DFT results

crystal & space group & case & functional & remark & result \\
\hline
Hf$_{2}$VCN$_{2}$ & P3m1 & - & PBEsol+DMFT & - & highest long-lived on-site d-electron moment in the paramagnetic (PM) phase 0.400 Bohr magnetons; largest instantaneous d-shell moment m$_{inst}$ 1.848 Bohr magnetons \\
KCrO$_{2}$ (potassium chromite) & P6$_{3}$/mmc & V$_\text{O}^{0}$, 32-atom cell & PBEsol+DMFT & not the ground state & highest long-lived on-site d-electron moment in the paramagnetic (PM) phase 3.298 Bohr magnetons; largest instantaneous d-shell moment m$_{inst}$ 3.446 Bohr magnetons \\
NaCl-type magnesium selenide & - & Mo$_\text{Mg}$, 1 in 27 & PBEsol+DMFT & - & highest long-lived on-site d-electron moment in the paramagnetic (PM) phase 2.001 Bohr magnetons; largest instantaneous d-shell moment m$_{inst}$ 2.256 Bohr magnetons \\
SrCuNiP$_{2}$ & I$\bar{4}$m2 & - & PBEsol+DMFT & - & highest long-lived on-site d-electron moment in the paramagnetic (PM) phase 0.071 Bohr magnetons; largest instantaneous d-shell moment m$_{inst}$ 0.954 Bohr magnetons; ratio of the quasiparticle effective mass to the band mass 1.199 \\
MgTiFe4 & F-43m & Mn substituting for Ti, 1 in 4 & PBEsol+DMFT & - & highest long-lived on-site d-electron moment in the paramagnetic (PM) phase 3.578 Bohr magnetons; largest instantaneous d-shell moment m$_{inst}$ 3.724 Bohr magnetons \\
Ti$_{4}$IrCo(110) surface & P4/mmm & 8.5 Å film & PBEsol+DMFT & - & highest long-lived on-site d-electron moment in the paramagnetic (PM) phase 0.323 Bohr magnetons; largest instantaneous d-shell moment m$_{inst}$ 1.680 Bohr magnetons; ratio of the quasiparticle effective mass to the band mass 1.268 \\
RhAuIn$_{4}$ & P4/mmm & - & PBEsol+DMFT & - & highest long-lived on-site d-electron moment in the paramagnetic (PM) phase 0.036 Bohr magnetons; largest instantaneous d-shell moment m$_{inst}$ 1.097 Bohr magnetons; ratio of the quasiparticle effective mass to the band mass 1.030 \\
Sr$_{2}$MnCu$_{3}$As$_{4}$ & P$\bar{4}$m2 & Au$_\text{Cu}$ (5-fold site), 16.7% Au & PBEsol+DMFT & not the ground state & highest long-lived on-site d-electron moment in the paramagnetic (PM) phase 3.926 Bohr magnetons; largest instantaneous d-shell moment m$_{inst}$ 4.013 Bohr magnetons \\
Sc$_{2}$V$_{2}$GeSi & P4mm & Sb$_\text{Ge}$, 1 in 4 & PBEsol+DMFT & - & highest long-lived on-site d-electron moment in the paramagnetic (PM) phase 0.299 Bohr magnetons; largest instantaneous d-shell moment m$_{inst}$ 1.908 Bohr magnetons \\
Sc3Ru2Al & P4/mmm & (110) surface, 4.6 Å film & PBEsol+DMFT & - & highest long-lived on-site d-electron moment in the paramagnetic (PM) phase 0.068 Bohr magnetons; largest instantaneous d-shell moment m$_{inst}$ 1.456 Bohr magnetons; ratio of the quasiparticle effective mass to the band mass 1.071 \\
Fe$_{3}$ZnSb$_{8}$ & P2/m & - & PBEsol+DMFT & - & highest long-lived on-site d-electron moment in the paramagnetic (PM) phase 0.650 Bohr magnetons; largest instantaneous d-shell moment m$_{inst}$ 1.757 Bohr magnetons \\
MgLaPd$_{2}$Ge$_{2}$ & P$\bar{3}$m1 & - & PBEsol+DMFT & - & highest long-lived on-site d-electron moment in the paramagnetic (PM) phase 0.019 Bohr magnetons; largest instantaneous d-shell moment m$_{inst}$ 0.697 Bohr magnetons; ratio of the quasiparticle effective mass to the band mass 1.008 \\